DFT results

DFT-r2SCAN predicts that Fe6Sn23 (Fm-3m) has a ΔH_f of 0.24 eV/atom.